First-principles data

Compound & Symmetry & System & Functional & Calculated band gap [eV] \\
\hline
Ga$_{3}$AlPAs$_{3}$ & P3m1 & biaxial ε$_{∥}$ = +1%, (10-10) plane & DFT-HSE06 & 1.7 \\
Zr$_{2}$AgNi$_{3}$In$_{2}$ & P-4m2 & under uniaxial strain of +1.5% in the [001] direction & r2SCAN+SOC & 0.0 \\